{"compound": "V3O4F2", "space_group": "C2/m", "method": "r2SCAN+U", "volume [Å³/atom]": 11}
{"compound": "NaSrMnH6", "space_group": "F-43m", "method": "r2SCAN", "energy above hull [meV/atom]": 0.0, "cohesive energy [eV/atom]": 2.58, "density [g/cm³]": 2.81}